Calculated properties

formula & case & method & remark & parent-crystal ΔE vs. bulk monoclinic (P21/c) [meV per cation] \\
\hline
a free-standing (110) film of 6 cation layers cut from tetragonal (P42/nmc) Hf0.5Zr0.5O2 & indexed on a 3.6 × 3.6 × 5.2 Å cell, Hf and Zr in alternate planes, with 2 × (O added as a peroxide) on each face per 26 Å² cell & LDA on r2SCAN+rVV10 geometries & not checked against measurements & 84.7 \\